Computed values

1. LaTaO4(100) grown on KH(110): r2SCAN+rVV10 with HSE06 band edges valence offset (film less substrate) -2.11 eV, conduction offset (film less substrate) -1.61 eV
2. NbGe2 on Si(110): DFT-r2SCAN interface energy 0.95 J/m²